Simulation summary

Q: What does r2SCAN+SOC give for the (110) surface of Zr2NbRh in P4/mmm (4.7 Å film)?
A: The theoretical band gap is 0.00 eV.

Task: estimate the PBEsol+D3(BJ) result for CsK₃Na₄Se₂Te₂ in #107.
Answer: theoretical band gap 1.98 eV